formula; case; theory; remark; infrared intensity (per cell, field normal to the surface) [km/mol]
pristine Ru(0001) slab; "band of the C-C stretch of CH bonded to two C and Ru (mixed with the bend of CH bonded to two C and Ru; the 2nd highest in wavenumber of 5 such; 2 modes per cell) at the reacting site after the step RuCp2 → Ru(C5H5)* + C5H5*, cell covering 1.0 square nanometres"; r2SCAN+rVV10; "not checked against measurements; the product may have lower forms"; 0.0